MS1 run on Pb8S3Se4Te [P4/mmm], Cl substituting for Se (site 2 of 2), 1 in 8 (remark: doubtful: it includes the strain energy of another functional's geometry) finished: substitution energy = 0.05 eV
hybrid DFT (HSE06) run on MnAu3, (0001) film, about 9 Å thick, with Pd for the outermost Au (remark: doubtful) finished: density of states within about 0.2 eV of the Fermi level = 0.312 states/eV per atom, spin polarisation near the Fermi level = -8.66 %
HSE12s run on PdNi5 [P-62m] finished: density of states within about 0.2 eV of the Fermi level = 0.238 states/eV per atom, spin polarisation near the Fermi level = -3.72 %, largest spin moment on one atom = 0.997 μB
DFT (PBEsol) run on TaAu, (101) film, about 12 Å thick ({111} on the underlying cubic axes), with Nb for the outermost Ta finished: density of states within about 0.2 eV of the Fermi level = 0.815 states/eV per atom
HSE12 run on W3S4Te2 [Cm], Bi substituting for Te (site 1 of 2), 1 in 6 finished: calculated widest gap near the Fermi level = 0.927 eV, calculated gap between filled and empty levels = 0.393 eV, net spin moment of the cell = 1 μB, largest spin moment on one atom = 0.238 μB
BEEF-vdW run on MgLaPdSi2 [I-4m2], As replacing Si, 1 in 10 (remark: doubtful: it includes the strain energy of another functional's geometry) finished: substitution energy = -0.45 eV
DFT (PBEsol) run on Y2ZnIn [Fm-3m], neutral H at an interstitial site, 32-atom cell finished: density of states within about 0.4 eV of the Fermi level = 0.647 states/eV per atom
HISS run on Ni3CuAl4 [Im-3m], Cd replacing Al, 1 in 16 finished: density of states within about 0.4 eV of the Fermi level = 0.247 states/eV per atom